At the SevenNet-l3i5 (machine-learned potential) level, Si substituting for In (site 2 of 3) in In3Al2PSb4 in Cm (1 in 9) shows a substitutional energy of 0.77 eV.

According to DFT-r2SCAN, substitutional mercury on the gallium site (HgGa) (site 7 of 7) in Ga$_7$P$_4$As$_3$ in Cm, monoclinic (1 in every 14 substituted) has a cell parameter a of 17.26 Å, a b-axis lattice constant of 3.909 Å, a c lattice constant of 9.669 Å, a ⟨d$_{NN}$⟩ (dopant site, 4-fold coordination) of 2.534 Å and a ΔV/V (per-atom volumes) of 1.391 %.

At the v2-sregTM level, a (11$\bar{2}$0)-oriented YPtP surface in P$\bar{6}$m2, hexagonal (slab thickness = 8.2 Å) shows an electronic density of states near the Fermi level (within about 0.2 eV) of 0.346 states/eV per atom.

At the r²SCAN+rVV10 level, Fe$_6$CoNi in R$\bar{3}$m, rhombohedral shows an electronic density of states near the Fermi level (within about 0.4 eV) of 0.460 states/eV per atom, a degree of spin polarisation around E$_F$ of -38.50 % and a max. atomic spin moment m$_s$ of 2.978 μB.

According to r²SCAN+SOC, a (10$\bar{1}$1)-oriented La$_4$ZnAl$_2$ surface in R$\bar{3}$m, rhombohedral (slab thickness = 13.4 Å) has an E$_{vac}$ − E$_F$ of 2.96 eV.

According to DFT-r2SCAN, a (001)-oriented AgCuF$_3$ surface in Pnma, orthorhombic (slab thickness = 5.5 Å) (remark: doubtful) has an ionization potential (IP) of 6.44 eV.

At the DFT-HSE06 level, ZrSn$_3$S$_4$Se$_4$ in Cm, monoclinic shows a theoretical maximum gap around the Fermi energy of 0.940 eV and a theoretical E$_{gap}$ (HOMO-LUMO) of 0.940 eV.

At the DFT-r2SCAN level, a neutral missing gold atom (VAu) in La$_2$Rh$_2$Au in P4/mbm, tetragonal (30-atom supercell, referenced to the pure elements) shows an E$_f$ of 1.91 eV.

At the DFT-PBEsol level, In6Al2Sb5PAs2 in Imm2 shows an enthalpy of formation of -0.11 eV atom⁻¹.

At the DFT (LDA) level, substitutional lead on the tin site (PbSn) (next to 2 Ge and 2 Sn) in ordered Sn$_{0.25}$Ge$_{0.75}$ in P$\bar{1}$, triclinic (1 in every 8 substituted) (remark: doubtful: it includes the strain energy of another functional's geometry) shows a substitutional energy of 0.52 eV.

According to DFT-HSE06, MgHg$_2$Se$_3$ in Imm2, orthorhombic has a cell volume per atom of 28.4 Å³ per atom.

According to DFT-PBEsol, a (100)-oriented Y$_2$RhSi$_2$ surface in P4/mbm, tetragonal (slab thickness = 13.0 Å) has a surface formation energy of 1.68 J/m^2.

At the vdW-DF2 level, a neutral missing zirconium atom (VZr) (site 2 of 2) in ordered Hf$_{0.2}$Zr$_{0.8}$C in C2/m, monoclinic (30-atom simulation cell) shows an electronic density of states near the Fermi level (within about 0.4 eV) of 0.336 states/eV per atom.

According to PBEsol+U, Pd substituting for Zn in ZnO in F-43m (1 in 16) has a total spin moment per cell of 2.031 μB and a max. atomic spin moment m$_s$ of 1.087 μB.

At the DFT-HSE06 level, a (010)-oriented Rb$_4$Hg$_2$O surface in C2/m, monoclinic (slab thickness = 10.6 Å) (remark: doubtful: it includes the strain energy of another functional's geometry) shows a surface formation energy of 0.14 J/m^2.

According to DFT-r2SCAN, substitutional zinc on the gallium site (ZnGa) (site 3 of 3) in Y$_2$PdCu$_3$Ga$_4$ in C222, orthorhombic (1 in every 12 substituted) has an electronic density of states near the Fermi level (within about 0.4 eV) of 0.463 states/eV per atom.

According to DFT (LDA), In4TeS3 in Fmm2 has an enthalpy of formation of -0.41 eV atom⁻¹.

At the SG4 level, a neutral Ti-on-Rh antisite in TiRhCu4 in F-43m (24-atom cell, from the pure elements) shows an E$_f$ of 0.74 eV.

At the DFT-r2SCAN level, substitutional germanium on the silicon site (GeSi) in wurtzstannite Cu$_2$ZnSiSe$_4$ (1 in every 4 substituted) shows a theoretical maximum gap around the Fermi energy of 0.668 eV and a theoretical E$_{gap}$ (HOMO-LUMO) of 0.668 eV. As measured, undoped Cu2ZnSiSe4 (orthorhombic, wurtzite-derived, Pmn21) has a band gap of 2.2 eV.

According to DFT-HSE06, substitutional vanadium on the gallium site in wurtzite GaN in P6$_3$mc, hexagonal (1 in every 24 substituted) (remark: doubtful) has a theoretical maximum gap around the Fermi energy of 2.281 eV. Experiment gives undoped GaN (hexagonal, P63mc) a band gap of 3.4 eV.

According to DFT (LDA), Sn$_3$Ge$_2$Si in I$\bar{4}$m2, tetragonal (remark: doubtful: it includes the strain energy of another functional's geometry) has an enthalpy of formation of 0.10 eV atom⁻¹.

At the HISS level, a neutral missing calcium atom (VCa) in CaRhCu$_4$ in F$\bar{4}$3m, cubic (24-atom simulation cell) shows an electronic density of states near the Fermi level (within about 0.4 eV) of 0.276 states/eV per atom.

According to DFT-r2SCAN, Hf substituting for Bi in a sheet of NiBi2F8 (1 in 6) (remark: not the ground state) has an ionization potential (IP) of 4.27 eV.

According to DFT-r2SCAN, substitutional magnesium on the cadmium site (MgCd) in Na$_2$CdGe$_2$S$_6$ in Cc, monoclinic (1 in every 4 substituted) has a theoretical maximum gap around the Fermi energy of 2.835 eV and a theoretical E$_{gap}$ (HOMO-LUMO) of 2.835 eV.